r2SCAN+rVV10 run on ordered MoSe0.5Te1.5 [P2/m], P(Se), 1 out of 4 (remark: doubtful: the moment doesn't fit the electron count, so bands are partly filled on this k-mesh) finished: net spin moment of the cell = 0.555 μB, largest spin moment on one atom = 0.094 μB
BEEF-vdW run on KNaPH [P3m1], Ba(K), 1 out of 18 (remark: doubtful) finished: net spin moment of the cell = 0.459 μB, largest spin moment on one atom = 0.006 μB
TASK run on Mo3S5Se [P3m1], Bi substituting for Mo (site 2 of 3), 1 in 12 (remark: doubtful) finished: net spin moment of the cell = 0.134 μB, largest spin moment on one atom = 0.040 μB
optB88-vdW run on InWO4F [C2/m], P(O) (site 1 of 3), 1 out of 16 finished: net spin moment of the cell = 1.001 μB, largest spin moment on one atom = 0.335 μB
LDA run on KHgC3N3S3 [P2_1/m], B(C) (site 3 of 3), 1 out of 12 (remark: doubtful) finished: net spin moment of the cell = 0.000 μB, largest spin moment on one atom = 0.000 μB
v2-sregTM run on W2CrSe4Te2 [P3m1], Bi(Se) (site 1 of 4), 1 out of 16 (remark: doubtful: the moment doesn't fit the electron count, so bands are partly filled on this k-mesh) finished: net spin moment of the cell = 9.659 μB, largest spin moment on one atom = 2.651 μB
HSE06 run on B4PAsSb2 [I-42m], neutral V(B), 32 atoms per supercell (remark: doubtful) finished: net spin moment of the cell = 0.250 μB, largest spin moment on one atom = 0.049 μB
PBEsol run on GeS2 [I-42d], Al(Ge), 25% Al substitution finished: net spin moment of the cell = 0.952 μB, largest spin moment on one atom = 0.089 μB